Calculated properties

compound	space group	case	theory	remark	result	experiment
CaPb3S2Se2	R-3m	-	DFT-PBEsol	-	density 6.963 g/cm³; mean NN distance 2.949 Å; a-axis length 4.202 Å; lattice constant c 41.35 Å; average Ca-site bond length (6 nearest neighbors) 2.941 Å	-
yttrium scandium aluminum nitride (YScAlN3)	P3m1	(0001) plane strained biaxially by +1.5%	GW (G0W0 from PBE)	-	theoretical VBM–CBM gap 1.11 eV	-
Cs2LiInCl6	P4/mmm	+1.6% biaxial strain in the (001) plane, other dimensions held	HSE06@PBE	-	theoretical VBM–CBM gap 2.36 eV	-
InB2N2P	P3m1	-	MACE-MPA-0 (machine-learned potential)	doubtful: it relaxed to a cell whose proportions differ from the given one's by over 8%; without LO-TO splitting	ω_max(Γ) 990 cm-1	-
SiGe	P63/mmc	-	WC	-	E_form 0.29 eV/atom	-
Nb4CN3	Imm2	uniaxial strain ε = +3.6% along [010]	optB88-vdW	-	density of states within about 0.2 eV of the Fermi energy 0.406 states/eV per atom	-
In4AlPAs4	I4mm	-	DFT-PBE	-	density 5.949 g/cm³; mean NN distance 2.699 Å; a-axis length 3.940 Å; lattice constant c 29.38 Å; average Al-site bond length (6 nearest neighbors) 2.698 Å	-
hafnium titanate	P21/m	using the HfZrO4 cell parameters	DFT-PBEsol	-	direction-averaged hole mass mh (harmonic mean) 1.487 m₀	-
D022 vanadium trialuminide	I4/mmm	(001) plane strained biaxially by +2.4%	r²SCAN+rVV10	-	atomic volume 14.9 Å3/atom	-
calcium iron molybdenum antimonide (Ca2FeMoSb4)	P-4m2	at 6 gigapascals	DFT-PBE	-	atomic volume 22.4 Å3/atom	-
magnesium cadmium oxide (Mg3CdO4)	Pm-3m	(001) plane strained biaxially by +1%	BLYP	-	atomic volume 11.5 Å3/atom	-
Ga5As4Sb	R3m	(10-10) plane strained biaxially by -3%	vdW-DF-C09	-	strain energy 17.97 meV atom⁻¹; avg. in-plane stress (+ = tension) -4.077 GPa	-
strontium hafnium titanium oxide (Sr2HfTiO6)	P4/m	(001) plane strained biaxially by -0.75%	MACE-MPA-0 (machine-learned potential)	-	atomic volume 13.0 Å3/atom	-
HfNiSi	F-43m	at 8 GPa	DFT-r2SCAN	-	theoretical min. direct gap 1.380 eV	-
BaSrMn2O6	Fm-3m	-	DFT-PBE	not the ground state	largest local magnetic moment (spin contribution) 2.486 μ_B	-
GeInSb3Te7	P3m1	-	DFT-PBEsol	doubtful: it includes the strain energy of another functional's geometry	E_form -0.14 eV/atom	-
Ga2GeSiO7	Cm	-	SevenNet-0 (machine-learned potential)	-	bulk modulus K 127 GPa	-
scandium indium aluminum nitride (Sc3InAl2N6)	Cm	(001) plane strained biaxially by +1.5%	DFT-PBEsol	-	a-axis length 16.19 Å; lattice parameter b 3.147 Å; lattice constant c 5.368 Å; density 5.009 g/cm³; mean NN distance 2.156 Å; minimum distance from In to its nearest neighbors 2.228 Å	-
yttrium scandium fluoride (YSc2F9)	Cmmm	-	DFT-PBEsol	-	softest optical mode frequency at q = 0 (negative if unstable) -62.11 cm-1; one-third of the trace of the high-frequency dielectric tensor 2.155; polarization-averaged long-wavelength refractive index 1.468	-
scandium gallium nitride (Sc2GaN3)	P-3m1	-	DFT-PBEsol	-	a-axis length 3.124 Å; lattice constant c 7.491 Å; density 5.288 g/cm³; mean NN distance 2.183 Å; minimum distance from N to its nearest neighbors 2.156 Å; maximum distance from N to its first-shell neighbors 2.224 Å	-
GeSi3	P2/m	(100) plane strained biaxially by -1.6%	Tersoff (force field)	-	softest optical mode frequency at q = 0 (negative if unstable) 136.9 cm-1	-
WMoN2	Pmm2	-	DFT-PBE	-	maximum distance from N to its first-shell neighbors 2.237 Å	-
intermetallic MnFeCo2Ni4	Pmm2	uniaxial strain ε = -0.5% along [001]	DFT-PBEsol	-	density of states within about 0.2 eV of the Fermi energy 1.080 states/eV per atom; spin polarisation near the Fermi level -4.06 %; largest local magnetic moment (spin contribution) 2.731 μ_B; strain energy 0.153 meV atom⁻¹; uniaxial tensile stress (negative in compression) -0.874 GPa	-
chromium molybdenum carbide (CrMoC2)	R-3m	-	RPBE	doubtful: it includes the strain energy of another functional's geometry	E_form 0.10 eV/atom	-
titanium gallium antimonide (TiGaSb)	Fdd2	(010) plane strained biaxially by +0.8%	DFT-PBEsol	-	density of states within about 0.2 eV of the Fermi energy 0.380 states/eV per atom; strain energy 0.903 meV atom⁻¹; avg. in-plane stress (+ = tension) 1.582 GPa	-
CrB-type HfAl	-	-	LDA (VWN)	-	theoretical VBM–CBM gap 0.00 eV	-
Ga3As2Sb	Cm	-	DFT-PBEsol	-	atomic volume 24.6 Å3/atom	-
CoPdSbAs	Pmm2	-2.4% biaxial strain in the (001) plane	LAK	-	density of states within about 0.2 eV of the Fermi energy 0.502 states/eV per atom	-
δ-titanium(III) nitride	-	-	r²SCAN+rVV10	-	E_form -2.04 eV/atom	formation enthalpy -338 kJ/mol (fcc)
CoPtAl2	P4/mmm	-1% biaxial strain in the (001) plane	RPBE	-	theoretical VBM–CBM gap 0.00 eV	-
bismuth titanium aluminum oxide (Bi2TiAlO6)	Fm-3m	-	DFT-r2SCAN	doubtful	density of states within about 0.2 eV of the Fermi energy 0.341 states/eV per atom	-
Tl2Fe2Ge2O7	Ama2	-	DFT-r2SCAN	-	largest local magnetic moment (spin contribution) 3.580 μ_B	-